Formula, Symmetry, Theory, Result
Pb₄C₃Ge, "Amm2, no. 38", rev-vdW-DF2, wavenumber of the lowest-lying optical phonon at the Brillouin zone centre (negative if imaginary) 37.42 cm-1
Nb₂W₂As₃P₅, "Cm, no. 8", r²SCAN, shortest W nearest-neighbour distance 2.492 Å; maximum distance from W to its first-shell neighbors 2.966 Å